Mg₂Hf₂Pt₃ (R3m, no. 160), Pb_Mg center (13-fold site), 1 in 8
functional: DFT-r2SCAN
density of states within about 0.4 eV of the Fermi level: 0.375 states/eV per atom

CuAlTe₂ (I4̄2d, no. 122), Ni_Al center, 25% Ni
functional: DFT-HSE06
remark: doubtful: the run may have ended in a false, metastable or unconverged electronic or spin state
calculated widest gap near the Fermi level: 1.222 eV
expt.: undoped CuAlTe2 (chalcopyrite, I-42d): band gap = 2.06 eV (300 K)

RhPd4Zn5 (P4/mmm), (101) surface, 5.9 Å film
functional: DFT-r2SCAN
surface energy: 1.81 J/m2

SnPtS₂Se₂ (Cm, no. 8), two-dimensional crystal, 4 layers
functional: rVV10
remark: doubtful
ionization potential: 4.89 eV